{"formula": "AlAs", "case": "As-site O (O(As))", "xc": "DD-RSH-CAM", "remark": "a charge may not be stable; this method missed its lab check", "trap level E_t − E_v (+/0) [eV]": 1.43, "trap depth E_c − E_t (+/0) [eV]": 0.81, "trap level E_t − E_v (0/-) [eV]": 1.47, "trap depth E_c − E_t (0/-) [eV]": 0.76}